DFT results

| Formula | Space group | System | Functional | Computed VBM–CBM gap [eV] |
|---|---|---|---|---|
| calcium monoaluminate (CaAl$_2$O$_4$) | P2$_1$/m, no. 11 | +1.6% biaxial strain parallel to (001), zero out-of-plane strain | AM05 | 5.12 |